Computed values

the transition state of the gas-phase ligand exchange MoO2Br2 + In(CH3)3 → MoO2(CH3)Br + In(CH3)2Br (singlet path) was studied in ωB97X-D3(BJ), where its r_In–Br (forming bond) equals 4.08 Å and its MBO of the forming In–Br bond equals 0.00.
the aqueous cleavage of the Si-O bond of Si(OH)F2-OSiH3 (a cluster model of SiO2) by HF (6 further explicit waters, etchant at 1 mol/L, associative path) was studied in ωB97M-V/SMD//B3LYP-D4 (remark: this method missed its lab check), where its gas-phase electronic energy term in the Gibbs free energy barrier ΔG‡ at 25 °C equals -42.9 kJ mol⁻¹, its implicit solvation term in ΔG‡ (25 °C) equals 19.4 kJ mol⁻¹, its ZPE correction to the activation free energy at 25 °C equals 8.9 kJ mol⁻¹, its thermal correction to ΔH‡ at 25 °C (ZPE not included) equals 2.4 kJ mol⁻¹ and its -TΔS term in the Gibbs free energy barrier at 25 °C equals 47.8 kJ mol⁻¹.
Within ωB97M-V//ωB97X-D3(BJ), the gas-phase ion-pair formation e⁻ + Mn(OH)(acac) → Mn(OH)⁺ + acac⁻ + e⁻ (acac: acetylacetonato) (remark: not checked against measurements) is found to have a minimum energy thermochemically required for the reaction at 0 K of 9.14 eV.
Zr on Hf's site next to interstitial N in monoclinic HfO2 in P21/c (charge +3, atom: Zr with 6 O at 1.99 to 2.31 Å and 1 N at 2.36 Å, part of the defect) was studied in r2SCAN ΔSCF (remark: such values missed their lab check, which had only other elements), where its ΔEB(Zr 3d) relative to Zr_Hf (q = 0) equals 0.24 eV, its initial-state term of ΔEB(Zr 3d) (reference: Zr on the Hf site, defect charge 0) equals 0.25 eV and its final-state screening term in ΔEB(Zr 3d) relative to Zr_Hf(q = 0) equals -0.01 eV.
Y on Zr's site next to a vacancy of O in HfZrO4 in Pc (polar orthorhombic phase, Hf and Zr in alternate (001) planes, charge 0, spin 1/2, on the O site with 1 Hf and 2 Zr at a mean 2.11 Å, about C1 symmetry, nucleus: O with 2 Zr at 2.10 to 2.36 Å and 2 Hf at 2.17 to 2.20 Å, 2.2 Å from the atom with the most spin) was studied in r2SCAN on HSE06 geometries, where its net unpaired spin inside the atomic Voronoi polyhedron equals 0.072 electrons.
Within optB88-vdW//rev-vdW-DF2, SiF₃CH₃ adsorbed on the Co/Si termination of CoSi₂(110) (remark: the same calculation in rev-vdW-DF2 missed its lab check) is found to have a chemisorption or physisorption energy (negative if bound) of -0.39 eV and a formation energy relative to CH₄(g), SiH₄(g), HF(g) and H₂(g) of -4.41 eV.
an extra Sn atom in organosilicate low-k glass (SiCOH) with one methyl group bonded to each Si (0 charge state, average over supercells) was studied in r²SCAN (remark: the glass is a bond-switching model), where its Sn Bader charge, initial configuration of migration equals 0.95 e, its M_tot at the migration IS equals 0.0 μB, its nearest-neighbor distance of Sn in the initial state of migration equals 1.79 Å and its strain energy of the glass in the initial state of migration equals 4.99 eV.
Ru(acac)2(CO)2 adsorbed on Ru(10-15) precovered with 5.9 Si per nm² (1.69 nm² cell, acac: acetylacetonate) was studied in rev-vdW-DF2, where its Bader net charge Q_ads equals -0.76 e, its change in surface work function after adsorption equals -1.18 eV and its maximum harmonic vibrational wavenumber of the adsorbate equals 3109 cm^-1.
A defect pair of a gallium atom occupying a silicon lattice site and a gallium atom occupying a silicon lattice site in 4H-carborundum in P6₃mc (lowest formation energy configuration for each q) was studied in HSE06 (remark: not checked against measurements), where its ΔV_rel (q = -1, EF = EV) equals 8.9 Å^3, its charge-state -1 relaxation volume, Fermi level pinned to the conduction band edge equals 8.5 Å^3, its ∂E^f/∂ε_biax, (001) plane, tensile ε > 0, q = -1, EF = VBM equals -156 meV/%, its dE_f/dε for uniaxial stress ∥ [100] (ε > 0 in tension, q = -1, EF = E_VBM, min. over orientations) equals -95 meV/% and its strain coefficient of the formation energy (tension positive) for uniaxial loading along [100] with free lateral relaxation, most positive over orientations, charge -1, Fermi level at EV equals 5 meV/%.
Within ωB97M-V/C-PCM//B3LYP-D4, H₂SO₅-induced Ge–Ge bond oxidation in a GeH(GeH₃)(OH)-GeH₃ cluster modeling elemental Ge under aqueous conditions (3 extra explicit H2O, preassociated etchant at 1 mol/L, multistep oxidation) (remark: this method missed its lab check; probably too high, as this functional overestimates saddles with a long O-O bond) is found to have a Gibbs energy of the third transition state relative to the separated reactants (2 Ge-O bonds form, Ge-Ge breaks and O-O breaks, 25 °C) of 116.2 kJ/mol.
a shorted capacitor of wurtzite Zn0.67Mg0.33O (0001) between W-ended WN(0001) electrodes (8 cation planes thick, ordered alloy with zigzag chains of the rarer cation, NiAs-type WN strained to fit the film, single domain) was studied in r2SCAN+rVV10 (remark: not checked against measurements; an interface reacted; carriers spilled into the film in r2SCAN+rVV10, so barriers and fields reflect a pinned band edge, not the interface), where its zero-field Pz of the mid-film structure (layered hexagonal reference) equals 82.6 μC/cm2 and its dielectric displacement at the film centre equals 82.4 μC/cm2.
Within HSE06, interstitial H next to interstitial H in beta-Si3N4 in P63/m (net spin 0 μB at charge +2 and 1 μB at charge +1) (remark: one charge is never the lowest (negative U); the pair isn't bound at some charges; one vibration describes it poorly; such values missed their lab check) is found to have a HR factor, q = +2, starting at the q = +1 geometry of 32, a ħΩ (charge +2, +2/+1 configuration coordinate) of 136 meV and a ħΩ (charge +1, +2/+1 configuration coordinate) of 79 meV.
Within transition-state theory on RPBE//r2SCAN+rVV10, the reaction C2H5* + H* → C2H6(g) (recombinative desorption) at two top atoms that face each other across a trough (In-C2H5 and As-H) on otherwise clean InAs(110) (1.57 nm² cell) (remark: r2SCAN+rVV10 missed its lab check on barriers) is found to have a log10 of the rate constant in s⁻¹ at 400 °C of 5.6, a log10 of the rate constant in s⁻¹ at 550 °C of 6.9 and a log10 of the rate constant in s⁻¹ at 700 °C of 7.7.
Within r2SCAN + one-dimensional multiphonon theory with HSE06 coupling, Al on Ge's site in alpha-quartz GeO2 in P3121 (net spin 1 μB at charge 0 and 0 μB at charge -1) (remark: from an extrapolated curve; near or past the s-wave limit, so it only shows fast capture; depends on where the coupling is taken; such values missed their lab check badly, and real capture can be far faster) is found to have a σp (direct multiphonon, 300 K, q = -1) of 3e-13 cm².
the gas-phase protolysis HfH2I2 + H2 → HfH3I + HI was studied in ωB97X-D3(BJ), where its Hf–I interatomic distance for the bond that reacts in the first reactant equals 2.65 Å, its Mayer bond order of the reacting Hf-I bond in the first reactant equals 1.20, its net charge on the Hf atom in reactant 1 by Hirshfeld partitioning equals 0.55 e, its d(H–H) of the reacting bond in the second reactant equals 0.76 Å and its Mayer bond order (MBO) of the second reactant's reacting H–H bond equals 1.00.
Within r2SCAN+rVV10, a single HfS₂ sheet placed on a single polar sheet of CuInP₂Se₆ (√3×√3 on 1×1 cells, rotated by 30°, the polar layer strained to fit) (remark: not checked against measurements) is found to have an ε_biax(CuInP₂Se₆ layer) of -2.08 %, a magnitude of ΔV across a lone CuInP₂Se₆ layer on this lattice of 0.374 V and an ε_biax(HfS₂ layer) of 0.00 %.